Computed values

At the BEEF-vdW on rescaled rev-vdW-DF2 geometries level, inward diffusion of B at the Rh(100) surface (1.7 B atoms/nm², from its most stable site on the surface to that up to 2.15 Å deep) (remark: not checked against measurements) shows an overall barrier (without zero-point energy) of 1.17 eV.
According to rev-vdW-DF2//r²SCAN+rVV10, the ligand transfer F* + Ga(NMe2)3 → NMe2* + GaF(NMe2)2, which hands NMe2 to a top In atom (originally bonded to 6 F) on InF3(01-12) slab (1.17 nm² cell) (remark: r2SCAN+rVV10 missed its lab check on barriers; a higher saddle may lie on the way; a lower path may exist; a structure isn't fully relaxed; its electronic state is in doubt; the product has a lower form; the saddle may be that of another motion) has an overall barrier (largest rise from any state to a later one, desorption included) of 3.54 eV.